{"formula": "MnGeP4O14", "sg": "P1", "xc": "r²SCAN+U", "magnetization M [μB per atom]": 0.0}